{"compound": "TlGdTe2 (thallium gadolinium telluride)", "space_group": "R-3m", "method": "r2SCAN+rVV10 shifted to the HSE06 gap", "refractive index extrapolated to infinite wavelength": 3.04, "ε_inf": 9.21, "n at 589 nm": 3.64, "static electronic birefringence": 0.049, "optical birefringence at 589 nm": 0.065, "threshold energy for direct absorption of 1 per micrometer [eV]": 1.93}
{"compound": "manganese tetrafluoride", "space_group": "P21/c", "method": "r2SCAN+U+rVV10 shifted to the HSE06 gap", "refractive index extrapolated to infinite wavelength": 1.73, "ε_inf": 2.98, "n at 589 nm": 1.76, "static electronic birefringence": 0.063, "optical birefringence at 589 nm": 0.068, "Abbe coefficient": 29}
{"compound": "RbCoRhCl6 (rubidium cobalt rhodium chloride)", "space_group": "C2", "method": "r2SCAN+U+rVV10 shifted to the HSE06 gap", "refractive index extrapolated to infinite wavelength": 1.84, "ε_inf": 3.40, "n at 589 nm": 1.90, "static electronic birefringence": 0.053, "optical birefringence at 589 nm": 0.068, "Abbe coefficient": 20}
{"compound": "ordered Mg1.5Zn1.5As2", "space_group": "Cm", "method": "r2SCAN shifted to the HSE06 gap", "refractive index extrapolated to infinite wavelength": 3.16, "ε_inf": 9.98, "n at 589 nm": 3.94, "static electronic birefringence": 0.053, "optical birefringence at 589 nm": 0.261, "threshold energy for direct absorption of 1 per micrometer [eV]": 1.33}
{"compound": "C4H16Cl2CuN4O8", "space_group": "P-1", "method": "r2SCAN+rVV10 shifted to the HSE06 gap", "refractive index extrapolated to infinite wavelength": 1.57, "ε_inf": 2.47, "n at 589 nm": 1.58, "static electronic birefringence": 0.030, "optical birefringence at 589 nm": 0.033, "Abbe coefficient": 79}
{"compound": "Pb2B5O9I", "space_group": "Pnn2", "method": "r2SCAN shifted to the HSE06 gap", "refractive index extrapolated to infinite wavelength": 2.03, "ε_inf": 4.11, "n at 589 nm": 2.10, "static electronic birefringence": 0.172, "optical birefringence at 589 nm": 0.226, "Abbe coefficient": 18}
{"compound": "RbVO2(SeO4)·3H2O", "space_group": "P21", "method": "r2SCAN shifted to the HSE06 gap", "refractive index extrapolated to infinite wavelength": 1.69, "ε_inf": 2.86, "n at 589 nm": 1.72, "static electronic birefringence": 0.116, "optical birefringence at 589 nm": 0.125, "Abbe coefficient": 35}
{"compound": "C4H4KN3O5", "space_group": "P21/c", "method": "r2SCAN+rVV10 shifted to the HSE06 gap", "refractive index extrapolated to infinite wavelength": 1.65, "ε_inf": 2.73, "n at 589 nm": 1.68, "static electronic birefringence": 0.312, "optical birefringence at 589 nm": 0.334, "Abbe coefficient": 36}
{"compound": "FeNbF6", "space_group": "P-1", "method": "r2SCAN+U shifted to the HSE06 gap", "refractive index extrapolated to infinite wavelength": 1.57, "ε_inf": 2.48, "n at 589 nm": 1.63, "static electronic birefringence": 0.044, "optical birefringence at 589 nm": 0.072, "threshold energy for direct absorption of 1 per micrometer [eV]": 2.32}
{"compound": "BaCrSbO6", "space_group": "P312", "method": "r2SCAN+U shifted to the HSE06 gap", "refractive index extrapolated to infinite wavelength": 2.09, "ε_inf": 4.35, "n at 589 nm": 2.22, "static electronic birefringence": 0.069, "optical birefringence at 589 nm": 0.105, "threshold energy for direct absorption of 1 per micrometer [eV]": 2.59}
{"compound": "Cs2AgI3", "space_group": "Pnma", "method": "r2SCAN+rVV10 shifted to the HSE06 gap", "refractive index extrapolated to infinite wavelength": 1.87, "ε_inf": 3.49, "n at 589 nm": 1.92, "static electronic birefringence": 0.013, "optical birefringence at 589 nm": 0.019, "Abbe coefficient": 22}
{"compound": "LiSn2BrCl4", "space_group": "C2/m", "method": "r2SCAN+rVV10 shifted to the HSE06 gap", "refractive index extrapolated to infinite wavelength": 2.27, "ε_inf": 5.16, "n at 589 nm": 2.40, "static electronic birefringence": 0.229, "optical birefringence at 589 nm": 0.292, "Abbe coefficient": 13}
{"compound": "CsCu3O2", "space_group": "P-3m1", "method": "r2SCAN shifted to the HSE06 gap", "refractive index extrapolated to infinite wavelength": 2.04, "ε_inf": 4.14, "n at 589 nm": 2.17, "static electronic birefringence": 0.319, "optical birefringence at 589 nm": 0.434, "Abbe coefficient": 9.1}
{"compound": "Ag3HfF7", "space_group": "Cm", "method": "r2SCAN shifted to the HSE06 gap", "refractive index extrapolated to infinite wavelength": 1.68, "ε_inf": 2.82, "n at 589 nm": 1.71, "static electronic birefringence": 0.052, "optical birefringence at 589 nm": 0.063, "Abbe coefficient": 35}
{"compound": "EuRhF6 (europium rhodium fluoride)", "space_group": "P-1", "method": "r2SCAN shifted to the HSE06 gap", "refractive index extrapolated to infinite wavelength": 1.96, "ε_inf": 3.85, "n at 589 nm": 2.77, "static electronic birefringence": 0.307, "optical birefringence at 589 nm": 1.014, "threshold energy for direct absorption of 1 per micrometer [eV]": 2.28}
{"compound": "CsNaGeF6", "space_group": "Pbcm", "method": "r2SCAN shifted to the HSE06 gap", "refractive index extrapolated to infinite wavelength": 1.42, "ε_inf": 2.01, "n at 589 nm": 1.42, "static electronic birefringence": 0.004, "optical birefringence at 589 nm": 0.004, "Abbe coefficient": 100}